Computed values

MACE-MPA-0 (machine-learned potential) gives a neutral phosphorus-on-selenium antisite defect (4-fold site) in NaPSe2 [C2/m, #12] (32-atom supercell, referenced to the pure elements) a defect formation energy of 0.67 eV.